Computed values

TaN(10-10) (space group P-62m, no. 189) (6.0 Å thick film) was studied in PBE, where its work function equals 3.69 eV. When TaN (phase not stated) is measured, the work function is 4.3 eV (film, approximate, gate metal).

Within r2SCAN, the point defect Sn_Bi in a sheet of ordered BiSbS1.5Te1.5 (1 in every 4 substituted) (remark: doubtful) is found to have a work function of 5.17 eV.

Within r2SCAN+rVV10, orthorhombic Ag3Sn(100) (12.2 Å thick film) is found to have a work function of 4.53 eV.

The (100) surface of Ru3Co4 (space group C2/m) (4.1 Å film) was studied in LDA, where its work function equals 5.18 eV.

Within PBE, ordered Sb2Se1.5Te1.5(110) (space group P-1, no. 2) (10.5 Å thick film) (remark: doubtful: the cells may differ in a second way, such as a distortion that only some of them made, so their differences needn't come from the stated change) is found to have a work function of 5.20 eV.

The (10-10) surface of TiCrP (space group P-62m) (16.5 Å film) was studied in PBEsol (remark: doubtful), where its work function equals 4.11 eV.

A thin (11-20)-oriented layer of HgIn (approximately 7 Å thick, with Pb on the outermost Hg sites) was studied in LDA (remark: doubtful), where its work function equals 4.11 eV.

MoRu3(0001) (space group P63/mmc, no. 194) (10.7 Å thick film) was studied in r2SCAN, where its work function equals 4.61 eV.

NbW(010) (space group Cmmm, no. 65) (6.7 Å thick film) was studied in WC, where its work function equals 4.76 eV.

Within HSE06, the point defect Ga_Ge in a sheet of GeSb2Te4 (1 in every 4 substituted) is found to have a work function of 4.66 eV.

A nanosheet of NiO was studied in PBEsol, where its work function equals 5.00 eV.

Within PBEsol, Y2GaSn2As(010) (space group Amm2, no. 38) (8.8 Å thick film) is found to have a work function of 3.81 eV.

A thin (0001)-oriented layer of Fe (thickness: approx. 10 Å) was studied in PBEsol (remark: doubtful), where its work function equals 5.29 eV.

Within SCAN, the (010) surface of RhSi (space group P21/c) (6.9 Å film) is found to have a work function of 4.69 eV.

The (001) surface of WMo2Si6 (space group C222) (13.2 Å film) was studied in MS2, where its work function equals 4.20 eV.

hexagonal Laves phase YOs2(10-10) (13.6 Å thick film) was studied in r2SCAN, where its work function equals 3.12 eV.

Within LDA, IrO2(001) (space group P42/mnm, no. 136) (7.9 Å thick film) is found to have a work function of 4.84 eV.

Within PBEsol, RhNi2Al3(001) (space group C2/m, no. 12) (6.2 Å thick film) is found to have a work function of 4.88 eV.

TiSi(100) (space group Cmmm, no. 65) (5.4 Å thick film) was studied in LDA, where its work function equals 4.15 eV.

ordered W0.5Mo0.5N(100) (space group Imm2, no. 44) (8.6 Å thick film) was studied in PBE, where its work function equals 4.41 eV.

Within PBE, α-Ta(110) (11.6 Å thick film) is found to have a work function of 4.73 eV. Measurements on the (110) surface of Ta (Im-3m) find a work function of 4.73 eV (bcc, single crystal, (110) face).

Within rev-vdW-DF2, the point defect Al_Ge (site 3 of 3) in a sheet of GeAs (16.7% Al-doped) is found to have a work function of 5.35 eV.

rutile WO2(001) (space group P42/mnm, no. 136) (6.8 Å thick film) was studied in PBE, where its work function equals 4.02 eV. Experimentally, WO2 (P21/c) has a work function of 4.95 eV.

The (010) surface of SnSi2CGe2 (space group Imm2) (7.7 Å film) was studied in vdW-DF-cx, where its work function equals 4.91 eV.

MgZrSb2(11-20) (space group R-3m, no. 166) (6.0 Å thick film) was studied in PBEsol, where its work function equals 4.48 eV.

Within rev-vdW-DF2, WC-type NbN(11-20) (space group P-6m2, no. 187) (5.9 Å thick film) is found to have a work function of 4.29 eV. In experiments on NbN (phase not stated), the work function is 3.92 eV.

Within PBE, Nb2CN(100) (space group Imm2, no. 44) (9.0 Å thick film) is found to have a work function of 3.97 eV.

Within LDA, CoB(001) (space group Pnma, no. 62) (7.8 Å thick film) is found to have a work function of 5.29 eV.

A nanosheet of InP (space group P4/nmm, no. 129) (1 monolayer) was studied in PBE+D3(BJ) (remark: doubtful), where its work function equals 5.73 eV. In experiments on InP (zincblende, F-43m), the work function is 4.7 eV (300 K).

Within WC, CrPtTe2(11-20) (space group P-3m1, no. 164) (6.2 Å thick film) is found to have a work function of 4.57 eV.

Within PBE, the (10-10) surface of L11 CoPt (space group R-3m) (5.5 Å film) is found to have a work function of 5.02 eV.

Within PBEsol, the point defect I_Cl in a sheet of YCl (1 in every 18 substituted) is found to have a work function of 4.72 eV.